DFT results

LAK on r²SCAN geometries gives an O atom (bonded to 3 In and 1 Ga at 1.85 to 2.42 Å) in a-InGaZnO (In:Ga:Zn = 2:2:1) (defect-free, melt-quenched sample 8) (remark: such values missed their lab check; a learned potential made the glass; the sign means little, as η is near 1) a ¹⁷O QCC (C_Q) of -1.99 MHz. RPBE//rev-vdW-DF2 gives Al(C2H5)2 adsorbed on the Al/Ir-terminated IrAl(110) surface (remark: the same calculation in rev-vdW-DF2 missed its lab check) a ΔEf (vs. Al(s), CH4(g), H2(g)) of 2.18 eV. RPBE on rescaled r²SCAN geometries gives the substitutional-interstitial Al-H pair (Al on the Ru site) in Ru [P6_3/mmc, hexagonal] (supercell of 96 sites, pair distance 4.28 Å, 1 shared host neighbour, H with 6 neighbouring Ru) (remark: not checked against measurements) an E_bind (> 0 attractive, < 0 repulsive) of -0.004 eV. r²SCAN on HSE06 geometries gives a substitutional N impurity at the O site next to a substitutional B impurity at the Si site in quartz (SiO2) [P3_221, trigonal] (charge -1, spin 1/2, about C1 symmetry, nucleus: O with 2 Si at 1.60 to 1.63 Å, 2.73 Å from the atom with the most spin, the lower in isotropic coupling's size of 2 such) a quadrupolar coupling constant χ of oxygen-17 of -5.27 MHz and a N↑ − N↓ in the atom's Voronoi cell of 0.005 electrons. r²SCAN molecular dynamics gives the recoil ejection of H from the surface of (100) face of Si0.5Ge0.5, 2×1 reconstructed and covered with one hydrogen per dimer atom, after gaining 0.8 HF units per square nanometer (H recoil perpendicular to and away from the surface, outermost site, 1 H–Ge surface bond, cell area 1.22 nm², 0 K) (remark: not checked against measurements; from the kinematics of one elastic head-on hit from behind, so not a sputtering threshold) an E_min for He ions to deliver the threshold recoil of 5.05 eV, an E_min for Ne ions to deliver the threshold recoil of 17.9 eV, an E_min for Ar ions to deliver the threshold recoil of 33.8 eV, an E_min for Kr ions to deliver the threshold recoil of 69.0 eV, an E_min for Xe ions to deliver the threshold recoil of 107 eV and a threshold electron energy for knock-on ejection of 1.49 keV. rev-vdW-DF2 on r²SCAN+rVV10 geometries gives one Na atom on free-standing monolayer 1H-WSe2 with one W vacancy (remark: not checked against measurements; leaving the opening costs more) a through-sheet diffusion barrier from the deepest site of 1.16 eV. optB88-vdW//rev-vdW-DF2 predicts that CH3C(CH2)(CH3)NH2* → CH3C(CH)(CH3)NH2* + H* on Rh(111) (remark: the same calculation in rev-vdW-DF2 missed its lab check) has an activation energy from the adsorbed reactant of 0.44 eV. LAK ΔSCF on r²SCAN geometries gives an O atom (neighbours Ga at 1.83 Å (which has 4 O), Zn at 1.88 Å (3 O), Zn at 1.90 Å (3 O); 3.28 Å from the defect) at an O vacancy (charge 0; the missing O was bonded to 1 In and 2 Zn; nearest metals In at 1.7 Å, Zn at 1.7 Å, Zn at 2.9 Å, Ga at 3.1 Å and Ga at 3.3 Å) in reduced-density amorphous InGaZnO4 (ρ = 5.24 g cm⁻³) (remark: not checked against measurements; a learned potential made the glass) an O 1s BE shift vs. mean O BE of the defect-free film of 0.84 eV. r²SCAN on r²SCAN+rVV10 geometries gives reacted C2H2 (inserted into a surface Si-Si bond) on Si(100)-(2×1) with the dangling bond of every dimer atom saturated by one H (surface concentration Γ = 0.85 nm⁻²) (remark: other products may be lower) a change in the vacuum energy level from the adsorbate-free to the adsorbate-covered surface of -0.20 eV. r2SCAN predicts that a Si dangling bond (backed by two Si and one O) with added OH near the interface of HfO2/SiO2 on Si(001) (0.6 Å beneath the top (001) surface of Si in contact with SiO2, interface 1) (remark: one site in one model; the site was built around H, so may be tight; a lower structure may be missing; not checked against measurements) has a passivation reaction energy (negative if exothermic) exchanging atoms with O2 molecules and H2 molecules (Fermi level at mid-gap of Si) of -4.50 eV and a reaction energy for passivation by H2O with release of 1/2 H2 (EF at Si mid-gap, negative = exothermic) of -2.02 eV. DLPNO-CCSD(T)/CBS//B3LYP-D4 plus ωB97M-V/SMD solvation gives the conversion of H2O2 + Nb(O)(OH)2(ONb(O)(OH)2) to Nb(O)(OH)3 + Nb(O)(OH)2(OOH) in water (pure water as a continuum only, non-dissociated solutes at 1 mol/L) (remark: checked against only a few measurements) a ΔG at 25 °C of 25.0 kJ mol⁻¹. r²SCAN + spin-orbit coupling + Boltzmann transport with a constant mean free path gives ZrTi2Ga4 [I4/mmm] (r2SCAN structure) (remark: the same calculation in r2SCAN missed its lab check; so anisotropic that a polycrystal's value can lie far from the mean) an ordinary RH (B ∥ a, B → 0, 295 K) of 3.07 ×10⁻¹⁰ m³/C, a RH (ordinary, B → 0, B ∥ c, T = 295 K, negative if electron-like) of 1.41 ×10⁻¹⁰ m³/C and an ordinary RH at 295 K (low-field limit, directional average, negative if electron-like) of 2.52 ×10⁻¹⁰ m³/C. ωB97M-V//r²SCAN+rVV10 gives tricarbonyl(trimethylenemethane)ruthenium adsorbed on a full inhibitor layer of 3-hexyne (bound by hexyne + H* → C6H11*; 2.5 per nm²) on amorphous HfO2 film surface with an areal OH density of 6.7/nm² (1.19 nm² surface unit cell) (remark: not checked against measurements; one patch of a glass that a learned potential made) a molecular adsorption energy (negative if bound) of -0.63 eV. a collision-limit estimate on r²SCAN-D4//PBE0-D3(BJ) gives the gas-phase reaction TaHF4 → TaHF3 + F (remark: not checked against measurements) a log10(k∞,max/s⁻¹) at 200 °C of -47.6, a log10(k∞,max/s⁻¹) at 300 °C of -36.1 and a log10(k∞,max/s⁻¹) at 400 °C of -28.1. ωB97M-V//ωB97X-D3(BJ) gives H-atom loss on electron ionization of gaseous SiHFBr2 (products: SiFBr2⁺ + H + 2 e⁻) (remark: not checked against measurements) a thermochemical threshold at 0 K of 11.74 eV. r²SCAN+rVV10 predicts that the etch step HCl(g) → Cl (on 1 Al) + H (on 1 O) (HCl splitting its H-Cl bond, starting over Al and O) on Al2O3 (amorphous, F coverage 7.2 nm⁻²) (1.11 nm² supercell) (remark: one patch of a glass that a learned potential made; the surface is metastable, as it has a lower form; charges from the smooth valence density) has a net Bader charge on the atoms originating from the gas at the transition state of -0.07 e.